crystal	symmetry	theory	remark	net magnetization [μ_B/atom]
Pt12ZrY3	P4/mmm, #123	DFT (r2SCAN)	-	0.00
SrCaO4	I41/amd, #141	r2SCAN+rVV10	-	0.00
SnTa2	P4/nmm, #129	r2SCAN+rVV10	-	0.00
WAu3SbTe3	R3m, #160	r2SCAN+rVV10	-	0.00
Ca7SrLi2Na2Rb4I24	P1, #1	r2SCAN+rVV10	-	0.00
Co3Sr4O10	P21/c, #14	DFT (r2SCAN)	the magnetic order is undecided	0.18
Pr2VO8As	I-4m2, #119	r2SCAN+rVV10	4f moments left out	0.00
Zn3Ni	I4/mmm, #139	DFT (r2SCAN)	-	0.00
Os2La5Si2Sb2O3Br	Amm2, #38	r2SCAN+rVV10	-	0.00
RbBa7Sc4Nb4O24	Cm	DFT (r2SCAN)	-	0.00
Ga3ZnHf2	Cmmm, #65	DFT (r2SCAN)	-	0.00
OsTa3	P4/nmm, #129	DFT (r2SCAN)	-	0.00
Ca3MoO6	R-3	r2SCAN+rVV10	-	0.00
HgCu2GeSe2S2	C2, #5	DFT (r2SCAN)	-	0.00
SnMgF6	P-31c, #163	r2SCAN+rVV10	-	0.00
HfErHoB6	P6mm, #183	r2SCAN+rVV10	4f moments left out	0.00
Ga2Te5	I4/m, #87	r2SCAN+rVV10	-	0.00
BaSr7Cu4NO32As7	Pm, #6	r2SCAN+U	-	0.00
Sn7Ge15IrO48As	P1, #1	DFT (r2SCAN)	-	0.00
Hf3CaN4	R-3m, #166	DFT (r2SCAN)	-	0.00
Pr7O8Te2	I4mm, #107	r2SCAN+D4	4f moments left out; the magnetic order is undecided	0.04
TiCoRu2Al2	P3m1	DFT (r2SCAN)	the magnetic order is undecided	0.02
MoPb12RbS14	R-3, #148	r2SCAN+rVV10	the magnetic order is undecided	0.11
RuNiSr2O6	I4/m, #87	DFT (r2SCAN)	the magnetic order is undecided	0.40